formula, space group, system, theory, remark, ΔH relative to P-6m2 [meV per atom]
WSe2, Pa-3, at 8 GPa, LDA, doubtful: it includes the strain energy of another functional's geometry, 533.5